First-principles data

When monoclinic Cu₂ZnGeS₃Te (space group Cm, monoclinic) (shear strain of +4.5% between the [001] and [010] directions) is calculated with HISS+SOC, the calculated energy gap is 1.72 eV.
When trigonal Hf₂SnS₆ (space group P3̄m1, trigonal) is calculated with HSE06+D3, the calculated energy gap is 1.99 eV.